| compound | space group | system | theory | result |
|---|---|---|---|---|
| LiMoOsAl | F-43m | In substituting for Al, 1 in 8 | r²SCAN+SOC | density of states N(E) averaged over approximately EF ± 0.4 eV 0.190 states/eV per atom |
| trigonal Pb7Sn2 | P-31m, no. 162 | - | optB86b-vdW | density of states N(E) averaged over approximately EF ± 0.4 eV 0.471 states/eV per atom |
| rhombohedral RuTe3V | R-3, no. 148 | - | BEEF-vdW | density of states N(E) averaged over approximately EF ± 0.4 eV 0.779 states/eV per atom; electron spin polarization in an energy window around EF 39.93 %; highest spin moment of any atom 2.091 Bohr magnetons |
| trigonal aluminum | P31m, no. 157 | V_Al^× (site 1 of 4), 54-site supercell | GGA-PBEsol | density of states N(E) averaged over approximately EF ± 0.4 eV 0.445 states/eV per atom |
| In4SSe2Te3 | Cm | Mg substituting for In (next to 5 Te), 1 in 12 | rMS-RPBEl | density of states N(E) averaged over approximately EF ± 0.4 eV 0.232 states/eV per atom |
| tetragonal Al2FeRh3 | P4/mmm, no. 123 | Mn_Fe, site fraction 1/4 | r²SCAN+rVV10 | density of states N(E) averaged over approximately EF ± 0.4 eV 0.322 states/eV per atom; electron spin polarization in an energy window around EF -32.40 %; cell spin magnetic moment 18.16 Bohr magnetons; highest spin moment of any atom 4.038 Bohr magnetons |
| rhombohedral CCrN4Ti4 | R-3m, no. 166 | - | r2SCAN meta-GGA | density of states N(E) averaged over approximately EF ± 0.4 eV 0.355 states/eV per atom; electron spin polarization in an energy window around EF -13.25 %; highest spin moment of any atom 2.341 Bohr magnetons |
| tetragonal Ir3Si | I4/mcm, no. 140 | Hf_Ir (13-fold site), site fraction 1/24 | HSE06 hybrid DFT | density of states N(E) averaged over approximately EF ± 0.4 eV 0.345 states/eV per atom |
| orthorhombic Al4CuNi3 | Pmmm, no. 47 | - | GGA-PBEsol | density of states N(E) averaged over approximately EF ± 0.4 eV 0.338 states/eV per atom |
| monoclinic CN2NbTa2 | Cm, no. 8 | V_N^× (next to 4 Nb and 2 Ta), 36-site supercell | r²SCAN+SOC | density of states N(E) averaged over approximately EF ± 0.4 eV 0.399 states/eV per atom |
| L12 Pt3Sn | - | Be_Pt, Be doping level: 8.33% | HSE06 hybrid DFT | density of states N(E) averaged over approximately EF ± 0.4 eV 0.271 states/eV per atom |
| NbMo2Al8 | C2/m | - | HSE06 hybrid DFT | density of states N(E) averaged over approximately EF ± 0.4 eV 0.290 states/eV per atom |